First-principles data

Task: estimate the HISS result for the (11-20) surface of BaBePH (P3m1) (13.9 Å film).
Answer: E<sub>vac</sub> − E<sub>CBM</sub> 1.9 eV

Task: estimate the HSE06 result for the (11-20) surface of ordered Ba<sub>0.5</sub>Sr<sub>0.5</sub>Se<sub>0.5</sub>Te<sub>0.5</sub> (R3m) (7.0 Å film).
Answer: E<sub>vac</sub> − E<sub>CBM</sub> 2.3 eV

Task: estimate the sX-LDA result for a sheet of SnGeS3 (P21/c) (2 layers).
Answer: E<sub>vac</sub> − E<sub>CBM</sub> 3.9 eV

Task: estimate the MS1 result for a two-dimensional structure of YInI<sub>6</sub> (C2) (2 layers).
Answer: E<sub>vac</sub> − E<sub>CBM</sub> 4.5 eV